According to DFT (LDA), Sb$_{2}$OSe$_{2}$ (P4/nmm) has a heat of formation of -0.5 eV per atom.
At the DFT (PBE) level, ordered BaZrSe$_{1.5}$Te$_{1.5}$ (P-6m2) shows a volume of 32 Å^3/atom.